Computed values

compound	symmetry	case	experiment	theory	remark	calculated widest DOS gap near the Fermi level E_F [eV]	calculated E_LUMO − E_HOMO [eV]
Ga4AlP2As3	Imm2	Bi substituting for As (site 2 of 3), 1 in 15	-	HSE12s	-	1.841	1.841
chalcopyrite cadmium germanium arsenide	-	-	band gap 0.53 eV	HSE06	-	0.550	0.550
chalcopyrite copper gallium sulfide	I-42d	C_Ga, x_C = 10%	undoped CuGaS2 (I-42d): band gap 2.43 eV	HSE06	doubtful: the cell's symmetry or starting geometry may have kept it from a lower structure	1.447	0.000
Cs3RbHg2Sn2	#6	K-for-Rb substitution, substitution level 1/4	-	HSEsol	-	0.701	0.701